{"compound": "orthorhombic CuAgNiCo", "space_group": "Pmm2", "method": "PBEsol", "bulk modulus [GPa]": 173}